Calculated properties

[r2SCAN+rVV10] Tl2MnCl4 (I4/mmm): E_form = -1.42 eV per atom
[HSE06+D3] orthorhombic-I HfO2 (Pbca): E_form = -3.68 eV per atom [experiment: HfO2 (phase not stated): formation enthalpy -271.5 kcal/mol, or -3.924 eV/atom (298 K)]
[r2SCAN+rVV10] Mg3CdTe4 (P-4m2): E_form = -0.90 eV per atom
[r2SCAN+rVV10] YSb3S6 (P21/m): E_form = -0.80 eV per atom